monoclinic Pd5B2 (100)/α-SnWO4 (010) junction by r2SCAN+rVV10 (remark: this method failed a lab check: work of separation) → work of separation 1.43 J/m²
tetragonal ZnSnP2 (100)/tetragonal ZnSnAs2 (100) heterojunction, lattice match 2 by r2SCAN+rVV10 with HSE06 band edges (remark: not checked against measurements) → valence offset (film less substrate) -0.42 eV, conduction offset (film less substrate) 0.65 eV
CsCl-type NdZn (100)/tetragonal Pb2ZrTiO6 (110) [perovskite (100)] junction by r2SCAN+rVV10 (remark: this method failed a lab check: work of separation) → work of separation 2.30 J/m²
Ti/ZnO (000-1) by r2SCAN with HSE06 band edges (remark: this method failed its lab check) → electron barrier -0.80 eV, hole barrier 3.30 eV
Sb(0001) on VN(001) (rock salt structure) by r2SCAN+rVV10 → work of separation 0.67 J/m², work of adhesion (at most twice the metal's surface energy) 0.60 J/m², contact angle 0 degrees, spacing 2.68 Å
Co (0001) in contact with ilmenite-structured MgTiO3 (0001) by r2SCAN+rVV10 → spacing 2.28 Å
Mo (110) in contact with orthorhombic perovskite-structured YAlO3 (001) by r2SCAN+rVV10 → spacing 1.61 Å
β-Ga2O3/β-Al0.25Ga1.75O3 interface on β-Al1.5In0.5O3(−201) by a dielectric-dependent hybrid + SOC (remark: this method failed a lab check: barrier for holes) → hole barrier from the first layer into the second 0.012 eV
F interstitial at the TiSi/Si interface with TiSi(101) ∥ Si(001), 1.69×10¹⁴ per cm² by DFT-HSE06 (remark: another sort of site lies lower; an idealized interface; the same calculation in r2SCAN failed its lab check) → segregation energy (from the interior of Si) -1.36 eV, segregation energy (from the interior of TiSi) -2.12 eV, partition energy (inside TiSi less inside Si) 0.76 eV, shift of the electron barrier (doped less clean) 0.02 eV
ZrH/Si (111) by DFT-r2SCAN → interface energy -0.25 J/m²
ZrNi3 on BAs(001) by r2SCAN with HSE06 band edges (remark: this method failed its lab check) → electron barrier 1.20 eV, hole barrier 0.56 eV
CuAu (101) in contact with rock salt-structured MgO (110) by r2SCAN+rVV10 with HSE06 band edges → electron barrier 3.48 eV